* C2K2O6Pb [R-3m, No. 166]: DFT-r2SCAN electron effective mass 0.65 electron masses
* yttrium vanadium ruthenium silicide (Y2VRu5Si2) [P4/mbm, No. 127]: DFT-r2SCAN mean Bader charge (Y) 1.65 e, mean Bader charge (V) 1.09 e, mean Bader charge (Ru) -1.05 e, mean Bader charge (Si) 0.43 e
* BaSrIn2Sn2 intermetallic [P63/mmc, No. 194]: DFT-r2SCAN formation energy -0.68 eV per atom
* lanthanum hafnium tantalum oxide (LaHfTaO6) [P-31c, No. 163]: DFT-r2SCAN bulk over shear modulus 2.47, longitudinal sound speed 5.38 km/s, transverse sound speed 2.76 km/s, mean sound speed 3.09 km/s, Debye temperature 379 K, minimum lattice thermal conductivity 1.0 W/(m K)